Crystal; System; Functional; Remark; ε(0/-2) − E_VBM, a-In2O3 [eV]; Energy from the 0/-2 transition level up to the amorphous In2O3 CBM [eV]; ε(0/-2) − E_VBM, a-HfO2 [eV]; Energy from the 0/-2 transition level up to the amorphous HfO2 CBM [eV]
interstitial-type O defect near the boundary of non-crystalline HfO2 on non-crystalline In2O3; 1.1 Å into the amorphous In2O3 from interface 2, bonded to 2 In + 1 O at charge +2, bonded to 1 Hf + 3 In at charge -2; HSE06; "one site in one model; the glass itself may hold the carrier; includes a wider rearrangement of the stack; the defect moves or rebonds away from this site; not converged with the cell's size; this method missed its lab check"; 1.88; 0.15; 1.90; 3.65